HSE06 (partly with r2SCAN force constants) + T-matrix and Boltzmann transport predicts that a substitutional Li impurity at the Si site in 4H-SiC in P63mc (4H, Si(k) site, neutral charge state, 3 unpaired electrons, defect concentration 1×10²⁰ cm⁻³) (remark: the same calculation in r2SCAN missed its lab check; leaves out scattering by the defect's spin or reorientation; the change in the bonds probably reaches beyond the atoms calculated; from a small supercell, whose images affect the defect strongly) has an average phonon-defect scattering rate at 2 THz due to the mass difference only of 0.039 ns⁻¹, an average phonon-defect scattering rate at 3 THz due to the mass difference only of 0.19 ns⁻¹, an average phonon-defect scattering rate at 4 THz due to the mass difference only of 0.58 ns⁻¹, an average phonon-defect scattering rate at 6 THz due to the mass difference only of 2.7 ns⁻¹, an average phonon-defect scattering rate at 8 THz due to the mass difference only of 10 ns⁻¹ and an average phonon-defect scattering rate at 12 THz due to the mass difference only of 64 ns⁻¹.

r2SCAN + T-matrix and Boltzmann transport gives a substitutional C impurity at the Ga site in beta-Ga2O3 (tetrahedrally coordinated Ga site, q = +1, C displaced from the site after relaxation, defect density 1e20 cm⁻³, without free-carrier scattering) (remark: this method missed its lab check on dopants that give free carriers) an average phonon-defect scattering rate at 1.5 THz due to the mass difference only of 0.25 ns⁻¹, an average phonon-defect scattering rate at 2 THz due to the mass difference only of 0.87 ns⁻¹, an average phonon-defect scattering rate at 3 THz due to the mass difference only of 3.8 ns⁻¹, an average phonon-defect scattering rate at 4 THz due to the mass difference only of 16 ns⁻¹ and an average phonon-defect scattering rate at 6 THz due to the mass difference only of 44 ns⁻¹.

PBEsol (partly with r2SCAN force constants) + T-matrix and Boltzmann transport gives K on C's site in C in Fd-3m (charge +1, 2 unpaired electrons, no free-carrier scattering, 1e20 defects/cm³) (remark: the same calculation in r2SCAN missed its lab check on dopants that give free carriers; leaves out scattering by the defect's spin or reorientation; from a small supercell, whose images affect the defect strongly; rough, as it relaxed to another structure than r2SCAN's; that move may be an artifact of one k-point; rough, as its distortion may be an artifact of one k-point) an average phonon-defect scattering rate at 4 THz due to the mass difference only of 0.26 ns⁻¹, an average phonon-defect scattering rate at 6 THz due to the mass difference only of 1.7 ns⁻¹, an average phonon-defect scattering rate at 8 THz due to the mass difference only of 8.1 ns⁻¹, an average phonon-defect scattering rate at 12 THz due to the mass difference only of 150 ns⁻¹, an average phonon-defect scattering rate at 16 THz due to the mass difference only of 110 ns⁻¹ and an average phonon-defect scattering rate at 24 THz due to the mass difference only of 70 ns⁻¹.

HSE06 (partly with r2SCAN force constants) + T-matrix and Boltzmann transport gives a substitutional Hf impurity at the Zn site in rhombohedral ZnInGaO4 (zinc indium gallium oxide) in R3m (ordered model, q = +2, n_def = 1×10²⁰ cm⁻³, without phonon-carrier scattering) (remark: the same calculation in r2SCAN missed its lab check on dopants that give free carriers; the real, disordered material conducts heat much less well) an average phonon-defect scattering rate at 0.5 THz due to the mass difference only of 0.015 ns⁻¹, an average phonon-defect scattering rate at 1 THz due to the mass difference only of 0.31 ns⁻¹, an average phonon-defect scattering rate at 1.5 THz due to the mass difference only of 2.5 ns⁻¹, an average phonon-defect scattering rate at 2 THz due to the mass difference only of 24 ns⁻¹, an average phonon-defect scattering rate at 3 THz due to the mass difference only of 40 ns⁻¹ and an average phonon-defect scattering rate at 4 THz due to the mass difference only of 47 ns⁻¹.